In-Ga-O in the amorphous phase (In:Ga at. ratio 2:1), Ga atom (bonded to 5 O; 3.14 Å from the defect) at interstitial H (charge -1; as H on metal; nearest metals Ga at 1.7 Å, In at 2.2 Å, In at 2.8 Å, Ga at 2.9 Å and Ga at 3.1 Å) by r2SCAN (remark: such values missed their lab check; a learned potential made the glass; the structure isn't a minimum in HSE06; usually not the lowest form at this charge; the sign means little, as η is near 1) -> C_Q(⁷¹Ga) -10.2 MHz, electric-field-gradient (EFG) asymmetry η 0.95
adsorbate-free Rh(111) surface, ordered monolayer of the alcohol C18H38O (R-OH → RO* + ½ H2, R = octadecyl), 4.6 × 10¹⁴ molecules/cm², 2 per cell by r2SCAN+rVV10 on rev-vdW-DF2 geometries (remark: not checked against measurements) -> energy change per molecule on reaction of the gas with the uncoated surface (negative if energy is released) -1.94 eV, substrate workfunction (WF) before SAM deposition 5.25 eV
SiO2 on polar 4H-SiC surfaces, C atom (bonded to 3 Si at 1.79 Å; 2.2 Å from the defect's centre; 3.9 Å into the 4H-SiC from the interface at the Si face (0001) of 4H-SiC) at a Si vacancy with added 2 H (charge -2; 3.4 Å into the 4H-SiC from the interface at the Si face (0001) of 4H-SiC) in a stack by HSE06 (remark: one small model of the interface) -> carbon partial atomic charge (IAO scheme, ground state) -1.22 e
clean Ru(0001) + 7.9 Cl/nm², recoil ejection of RuCl from the surface, kick along the outward normal to the group fragment of 1 Ru and 1 Cl as a whole with ligands that it shared with its neighbours, which has 9 Ru-Ru, 2 Ru-Cl and 2 Cl-Ru bonds to the surface and whose Ru lies 2.09 Å below the highest atom, 0.76 nm² cell at 0 K by r2SCAN molecular dynamics (remark: this method missed its lab check on differences between elements' cohesive energies; it probably has to squeeze past another atom; the threshold for a recoil of one of its atoms alone could be quite different) -> threshold recoil energy 9.68 eV, threshold recoil energy as a multiple of the removal energy without relaxation 1.21
clean (110)-oriented GaAs surface, reaction GaCl3(g) → GaCl2* + Cl* (dissociative adsorption; GaCl2 goes to the As atom and Cl to the Ga atom) at two bonded surface atoms (bare Ga and bare As), 1.35 nm² supercell by transition-state theory on ωB97M-V//r2SCAN+rVV10 (remark: r2SCAN+rVV10 missed its lab check on barriers) -> log10(k/s⁻¹) from the adsorbed state at 400 °C 7.1, log10(k/s⁻¹) from the adsorbed state at 550 °C 8.2, log10(k/s⁻¹) from the adsorbed state at 700 °C 8.9
monoclinic gallium sesquioxide, Zr_Ga-v_Ga pair, at Ga sites with 4 O neighbors (average 1.84 Å) and 4 O neighbors (average 1.84 Å), spin moment 2 μB in the 0 charge state and 1 μB in the -1 charge state by r2SCAN (remark: it has rearranged away from the named sites; one charge is never the lowest (negative U); from an extrapolated curve; such barriers missed their lab check, and real ones can be far lower) -> non-radiative electron-capture barrier by Marcus theory, starting from charge state 0 0.33 eV
orthorhombic (Pca2_1) ZrO2(001) ferroelectric capacitor with W(110) electrodes at zero bias, 8 cation planes thick, bcc W strained to fit the film, abrupt single-domain model, polarization counted from cubic fluorite, with 1/2 N added for each outermost cation at its top interface, polarized toward the top interface by r2SCAN+rVV10 (remark: not checked against measurements) -> normal component of the zero-field polarization for the geometry of the film's central layers, measured from centrosymmetric cubic fluorite 52.7 μC/cm², electric displacement D at the film center 52.5 μC/cm², mid-film ε_⊥ (vs. bulk clamped to the film's in-plane lattice) -0.1 %, mean bulk cation–anion polar displacement along the out-of-plane direction 0.29 Å
gallium mononitride (GaN) [P63mc, #186], ordered substitutional alloy with Sc occupying 1/8 of the Ga sites, wurtzite-type, uncharged Ga7ScN8 cell in space group P3m1, [0001] tensile loading with all other stresses relaxed to zero by r2SCAN -> σ_true (tension, ε = 12.9%) 30.0 GPa, σ_true (tension, ε = 13.3%) 30.1 GPa, σ_true (tension, ε = 15%) 29.3 GPa
In-Ga-O in the amorphous phase (In:Ga at. ratio 1:1), In atom (with a share of the trapped electrons; neighbours O at 2.13, 2.14, 2.24 and 2.35 Å; nearest metal In at 2.79 Å; 2.84 Å from the defect) at interstitial H (charge -1; as a hydroxyl; nearest metals Ga at 2.6 Å, In at 2.7 Å, In at 2.9 Å, In at 2.9 Å and Ga at 2.9 Å) by r2SCAN ΔSCF (remark: not checked against measurements; a learned potential made the glass; metals trap two of the electrons, and in HSE06 such forms are almost never as stable as charge +1; without the cell's charged background, about 0.2 eV higher per unit of positive charge) -> In 3d binding energy relative to the average for indium in the defect-free film -0.26 eV
H2(ads) on Al3Ti(110) with Al termination and a precoverage of 17.1 Al/nm², supercell area of 1.4 nm² by rev-vdW-DF2 -> r(H–H) within the adsorbate 0.75 Å
BN [F-43m], Si on B's site next to Si on B's site, in its lowest form at each charge by HSE06 (remark: the pair may not be bound; not checked against measurements) -> lowest principal value of the elastic dipole tensor for q = +2, E_F = E_VBM (positive = expansive) 34.9 eV, elastic dipole tensor, middle principal component, q = +2, E_F at VBM, positive if the defect expands the lattice 35.3 eV, highest elastic dipole principal value for the defect with charge +2, Fermi level at the top of the valence band (expansion positive) 35.4 eV
water-induced In–P bond scission in aqueous In(OH)2(H2O)-PH2 (a molecular model of InP), no further explicit solvent waters, etchant at 1 M, hydrolysis pathway by ωB97M-V/C-PCM//B3LYP-D4 (remark: this method missed its lab check; includes the metal's uptake of water; the metal may hold too few waters) -> ΔG‡(TS1) vs. separated reactants, 2 H transfers, 25 °C 104.9 kJ mol⁻¹, Gibbs free energy of the intermediate (bond intact, no new ligand other than water on the metal) relative to the separated reactants at 25 °C 37.6 kJ mol⁻¹, G_rel(TS2) at 25 °C (In–P bond rupture, isolated reactants = 0) 51.5 kJ mol⁻¹